{"formula": "ZrTaSe2Te2", "sg": "P-3m1", "case": "neutral Te interstitial, 24-atom cell, from the pure elements", "xc": "rVV10", "defect formation energy [eV]": 2.28}
{"formula": "Al3Ga4Sb7", "sg": "R3", "case": "neutral Al antisite on the Sb site (Al(Sb)) (next to 1 Al and 3 Ga), 28-atom supercell, elemental reference states", "xc": "DFT (LDA)", "remark": "doubtful: it includes the strain energy of another functional's geometry", "defect formation energy [eV]": 1.94}
{"formula": "CoAuS2", "sg": "P2/c", "case": "neutral Au antisite on the S site (Au(S)), 32-atom supercell, elemental reference states", "xc": "hybrid DFT (HSE06)", "remark": "doubtful: it includes the strain energy of another functional's geometry", "defect formation energy [eV]": 2.81}
{"formula": "CrYO4F", "sg": "C2/m", "case": "neutral vacancy on the Cr sublattice (V(Cr)), 28-atom supercell, elemental reference states", "xc": "DFT (PBEsol)", "defect formation energy [eV]": 9.73}
{"formula": "Ga7PdY2", "sg": "P4mm", "case": "neutral interstitial H (H(i)), 30-atom supercell, elemental reference states", "xc": "r²SCAN+D3(BJ)-ATM", "remark": "doubtful: it includes the strain energy of another functional's geometry", "defect formation energy [eV]": 0.72}
{"formula": "AgSn2TeSe3", "sg": "R-3m", "case": "neutral Se-on-Ag antisite, 28-atom cell, from the pure elements", "xc": "OFR2", "remark": "doubtful: it includes the strain energy of another functional's geometry", "defect formation energy [eV]": 0.74}
{"formula": "ordered Cs0.5K0.5InI2", "sg": "P2/m", "case": "neutral vacancy on the Cs sublattice (V(Cs)), 32-atom supercell, elemental reference states", "xc": "DFT (LDA)", "remark": "doubtful: it includes the strain energy of another functional's geometry", "defect formation energy [eV]": 3.56}
{"formula": "ordered In0.8Ga0.2As", "sg": "I-4m2", "case": "neutral vacancy on the As sublattice (V(As)) (site 1 of 3), 30-atom supercell, elemental reference states", "xc": "BEEF-vdW", "remark": "doubtful: it includes the strain energy of another functional's geometry", "defect formation energy [eV]": 1.86}
{"formula": "Rh3Ti4", "sg": "R-3", "case": "neutral vacancy on the Ti sublattice (V(Ti)) (next to 7 Rh and 1 Ti), Rh-rich environment, 28 atoms per supercell", "xc": "hybrid DFT (HSE06)", "remark": "doubtful: it includes the strain energy of another functional's geometry", "defect formation energy [eV]": 0.50}
{"formula": "Ta2Ba3O7", "sg": "I4/mmm", "case": "neutral interstitial C (C(i)), 24-atom supercell, elemental reference states", "xc": "MACE-MPA-0 (machine-learned potential)", "defect formation energy [eV]": 2.11}
{"formula": "NaC2O2", "sg": "P2_1/c", "case": "neutral vacancy on the Na sublattice (V(Na)), 40-atom supercell, elemental reference states", "xc": "MACE-MPA-0 (machine-learned potential)", "defect formation energy [eV]": 2.49}
{"formula": "NbIn", "sg": "I4/mmm", "case": "neutral N interstitial, 24-atom cell, Nb-rich", "xc": "r²SCAN+SOC", "remark": "doubtful: it includes the strain energy of another functional's geometry", "defect formation energy [eV]": -0.85}
{"formula": "AuPd3Ca2As4", "sg": "P-4m2", "case": "neutral vacancy on the As sublattice (V(As)) (site 3 of 3), 40-atom supercell, elemental reference states", "xc": "hybrid DFT (HSE06)", "remark": "doubtful: it includes the strain energy of another functional's geometry", "defect formation energy [eV]": 2.20}
{"formula": "Ba2GeNAs", "sg": "P2_1/m", "case": "neutral vacancy on the As sublattice (V(As)), 40-atom supercell, elemental reference states", "xc": "N12", "remark": "doubtful: it includes the strain energy of another functional's geometry", "defect formation energy [eV]": 1.91}
{"formula": "Sn3NiPd2Sc3", "sg": "P-62m", "case": "neutral native Sc interstitial (Sc(i)), 27-atom supercell, elemental reference states", "xc": "r²SCAN+SOC", "remark": "doubtful: it includes the strain energy of another functional's geometry", "defect formation energy [eV]": 3.53}
{"formula": "ordered CsMg0.5Cd0.5P", "sg": "P-4m2", "case": "neutral native Cs interstitial (Cs(i)), 24-atom supercell, elemental reference states", "xc": "hybrid DFT (HSE06)", "remark": "doubtful: it includes the strain energy of another functional's geometry", "defect formation energy [eV]": 4.07}